* Si(100)-(2×1) with one OH and one H coadsorbed on each dimer in a non-alternating arrangement along the row, N atom (in a molecule with no bond to the surface; bonded to 2 H and N; accepting an H bond from O; one of 2 alike) of intact adsorbed N2H4, coverage 0.85 per nm²: PBEsol ΔSCF on r2SCAN+rVV10 geometries (remark: the surface is metastable, as it has a lower form) core-level N 1s binding energy (from the vacuum level of the adsorbate-free surface, calibrated to one measured line) 405.57 eV
* 4H-SiC, hydrogen interstitial next to magnesium incorporated on the silicon sublattice, on the quasi-cubic site of Si, net spin 1 μB at charge 0 and 0 μB at charge -1: r2SCAN (remark: such values missed their lab check) emission width at 0 K (electron capture at charge 0) 0.34 eV
* decomposition of SiH<sub>2</sub>Cl<sub>2</sub>* to SiHCl<sub>2</sub>* + H* on Ni/Si-terminated NiSi(111) preloaded with 1.9 (Cp)/nm², 1.54 nm² cell: r2SCAN+rVV10//rev-vdW-DF2 (remark: not checked against measurements; an adsorbed state may be short-lived) reaction energy (each species adsorbed separately) -1.54 eV
* bare wurtzite ZnO(10-10), ordered monolayer of the carboxylic acid C12H25NO2 (R-COOH → RCOO* + H*, R = 11-aminoundecyl, H* on a surface anion), 4.47 molecules per nm², 3 per cell: rev-vdW-DF2 (remark: this kind of calculation missed its lab check; such changes were mostly too negative) change in work function on coating (the step in the vacuum level, with no band bending) -1.08 eV
* a-In-Ga-O (cation ratio In:Ga = 2:1), O atom (bonded to 3 In and 1 Ga at 1.93 to 2.26 Å), defect-free, quenched sample 3: r2SCAN (remark: such values missed their lab check; a learned potential made the glass) quadrupole coupling C_Q of ¹⁷O 2.88 MHz, field-gradient asymmetry η 0.63
* zinc blende Si<sub>0.5</sub>Ge<sub>0.5</sub>, manganese incorporated on the silicon sublattice, an ordered alloy, charge -2, spin 5/2, about Td symmetry, nucleus: Si with 4 Ge at 2.39 to 2.40 Å, 7.88 Å from the atom with the most spin, mean of 12 alike: HSE06 net spin on the atom (in its Voronoi cell) 0.003 electrons, net p spin on the atom (in its PAW sphere) 0.001 electrons
* the reaction CH3CH2OH* → CH2CH2OH* + H* on Ru(0001) precovered with 1.3 dmbd per nm², 1.59 nm² cell, dmbd: 2,3-dimethylbutadiene: r2SCAN+rVV10//rev-vdW-DF2 (remark: the same calculation in rev-vdW-DF2 missed its lab check on clean surfaces' barriers) activation barrier from the adsorbed reactant 0.67 eV, reverse activation barrier from the separately adsorbed products 0.82 eV
* CHCHCCH adsorbed on Ir(100): rev-vdW-DF2 net Bader charge on the adsorbate -0.55 e, work function change on adsorption (one adsorbate per 1.19 nm²) -0.58 eV, highest harmonic wavenumber of the adsorbate 3007 cm-1
* inward migration of hydrogen at the aluminum-terminated θ-CuAl<sub>2</sub>(001) surface, 1.4 H atoms/nm², from its most stable site on the surface to that up to 2.15 Å deep: RPBE on rescaled rev-vdW-DF2 geometries (remark: not checked against measurements) overall barrier (without zero-point energy) 0.93 eV
* oxygen vacancy with 2 incorporated hydrogen atoms near the interface of amorphous SiO<sub>2</sub> on amorphous InGaZnO<sub>4</sub>, 2.2 Å into the amorphous InGaZnO4 from interface 2: HISS (remark: one site in one model; a metastable level in HSE06; the glass itself may hold the carrier; the passivant doesn't stay bonded at the defect; includes a wider rearrangement of the stack; an unsure charge correction; the same calculation in HSE06 missed its lab check) transition level above valence band of amorphous InGaZnO4 (+3/+2) 2.61 eV
* ZrF<sub>4</sub>⁻ + H<sub>2</sub>O⁺ ion-pair channel of gas-phase ZrF<sub>4</sub>(OH<sub>2</sub>) under electron impact: CCSD(T)//ωB97X-D3(BJ) (remark: not checked against measurements) thermochemical threshold energy at 0 K 12.70 eV
* a-In-Ga-O (cation ratio In:Ga = 3:1), In atom (bonded to 5 O; 2.83 Å from the defect) at an O vacancy holding one H (charge +1; as H on metal; the missing O was bonded to 3 In; nearest metals In at 2.2 Å, In at 2.5 Å, In at 2.6 Å, In at 2.8 Å and Ga at 3.0 Å): HSE06 on r2SCAN geometries (remark: such values missed their lab check, which had only other elements; a learned potential made the glass) quadrupole coupling C_Q of ¹¹⁵In 213 MHz
* α-cristobalite SiO2(101) with 4.9 single silanols per nm², band of the C-O stretch of CO bonded to Ru (the higher in wavenumber of 2 such; one mode per cell) at the reacting site after the step O-Ru(C5H5)(CO)2* + H2O → O-Ru(OH)(CO)2* + CpH (earlier: RuCpEt(CO)2 binds at O-H and loses Et as C2H6), 1.6 nm² cell: rev-vdW-DF2 (remark: such values missed their lab check in r2SCAN+rVV10; the product may have lower forms) harmonic wavenumber 2077 cm-1
* zinc-blende InP (F-43m), As on In's site, charge +1, spin 1/2, about Td symmetry, nucleus: As with 4 P at 2.45 to 2.47 Å, part of the defect, 2.45 Å from the atom with the most spin: HSE06 (remark: the isotropic part lacks core polarization; in a test radical the isotropic part was over 25% off the all-electron value) isotropic ⁷⁵As hyperfine coupling a 3176 MHz, axial ⁷⁵As hyperfine coupling b (A∥ = a + 2b) 0.00 MHz
* hydroxylated m-HfO<sub>2</sub>(-111) slab with 2.3 singly coordinated and 2.3 bridge-bonded OH groups per nm² of surface, Cl atom (bonded to Hf of the surface; accepting an H bond from O) of reacted SiMeCl3 (split into CH3Cl2Si (on Hf and O) and Cl (on Hf)), coverage 0.76 per nm²: HSE06 ΔSCF on r2SCAN+rVV10 geometries (remark: not checked against measurements; other products may be lower) core-level Cl 2p3/2 binding-energy shift (relative to Cl bonded to Si in gaseous SiMeCl3) -3.40 eV
* Si<sub>2</sub>H<sub>6</sub>* + F* ⟶ SiH<sub>3</sub>SiH<sub>2</sub>* + HF* over the Si-terminated tetragonal-phase MoSi<sub>2</sub>(112) slab precovered with 14.5 F atoms per nm², 1.24 nm² cell: rev-vdW-DF2 (remark: this method missed its lab check on clean surfaces' barriers; the surface itself rearranges; the layer rearranges into a lower form than its reference; the layer has a lower arrangement that the search missed; the barrier may be too high, as the path starts above the reactants' lowest state; the layer rearranges into a higher form than its reference, and a lower one may exist; may include a further rebuilding of the surface) activation barrier from the separately adsorbed reactants 2.80 eV